Task: estimate the harmonic transition-state theory on RPBE//rev-vdW-DF2 result for the reaction Zr(cyclo[C(CH3)CHCCHCH])(MeCp)* → Zr(MeCp)* + cyclo[C(CH3)CHCCHCH]* on Al-terminated D023-ZrAl3(110) (remark: an adsorbate's ring lies on the surface, and has nearly left its metal; the saddle has no imaginary mode on a rigid slab; the barrier may be too low, as DFT didn't follow the whole path; DFT didn't follow the whole path).
Answer: log10 of the forward rate constant in s⁻¹ (200 °C) 3.8, log10 of the forward rate constant in s⁻¹ (300 °C) 5.5 and log10 of the forward rate constant in s⁻¹ (400 °C) 6.6

Task: estimate the HISS result for the O vacancy in cubic Sc$_2$O$_3$ (Ia-3) (net spin 0 μB at charge 0 and 1 μB at charge -1) (remark: such barriers missed their lab check, and real ones can be far lower).
Answer: classical capture barrier from the configuration-coordinate curves (electron capture at charge 0) 0.04 eV and Marcus capture barrier (electron capture at charge 0) 0.04 eV